At the HSE06 on r²SCAN geometries level, an O atom (bonded to 1 Ga and 2 Zn; 3.27 Å from the defect) at an O vacancy holding one H (charge -1; as H on metal; the missing O was bonded to 4 Zn; nearest metals Zn at 1.7 Å, Zn at 2.0 Å, Zn at 2.3 Å, Zn at 2.7 Å and Zn at 3.3 Å) in gallium zinc oxide (amorphous, 1 Ga per 2 Zn) (remark: such values missed their lab check; a learned potential made the glass; it may ionize in a larger cell; metals trap two of the electrons, and in HSE06 such forms are almost never as stable as charge +1; includes a lasting rearrangement of the glass) shows a quadrupole coupling C_Q of ¹⁷O of 5.53 MHz.
According to r²SCAN, an O atom (bonded to 1 In and 2 Zn; to 2 In and 2 Zn without the defect; 1.84 Å from the defect) at interstitial H (charge +1; as a hydroxyl; nearest metals Zn at 2.4 Å, Zn at 2.4 Å, Zn at 2.6 Å, Zn at 2.6 Å and In at 2.6 Å) in indium zinc oxide (amorphous, 1 In per 3 Zn) (remark: such values missed their lab check; a learned potential made the glass) has a quadrupole coupling C_Q of ¹⁷O of 3.20 MHz and a field-gradient asymmetry η of 0.68.